Simulation summary

crystal & case & functional & remark & E − E(AbBcA BaCcB) [meV per unit cell] & interlayer separation measured between the facing planes of atoms [Å] \\
\hline
bilayer of α-In2Se3-type In2S3 (fourfold side up) on α-In2Se3-type In2S3 (fourfold side down) midway between AbBcA BaCcB and AbBcA CbAaC stacking & ε$_{biaxial}$ = +2%, registry given bottom first, anions in caps & LDA & not checked against measurements & 27.35 & 2.879 \\